Simulation summary

At the PBE level, BN (space group F-43m) (+2.4% uniaxial strain along [110], other dimensions held) shows a mean distance to the nearest neighbour of 1.570 Å, a shortest distance from B to its first shell of neighbours of 1.570 Å and a longest distance from B to its first shell of neighbours of 1.595 Å.
At the PBEsol level, K2HgO2 (space group I4/mmm) (under biaxial strain of -3% in the (110) plane, other dimensions fixed) shows a mean distance to the nearest neighbour of 2.174 Å, a shortest distance from K to its first shell of neighbours of 2.513 Å and a longest distance from K to its first shell of neighbours of 2.760 Å.
According to PBE, Ga4AlP5 (space group Imm2) (under biaxial strain of -1.5% in the (010) plane, other dimensions fixed) has a mean distance to the nearest neighbour of 2.355 Å, a shortest distance from Al to its first shell of neighbours of 2.351 Å and a longest distance from Al to its first shell of neighbours of 2.363 Å.
According to PBEsol, Pt2AgZn (space group Pmmm) (under biaxial strain of +2% in the (100) plane, other dimensions fixed) has a mean distance to the nearest neighbour of 2.742 Å, a shortest distance from Pt to its first shell of neighbours of 2.716 Å and a longest distance from Pt to its first shell of neighbours of 3.128 Å.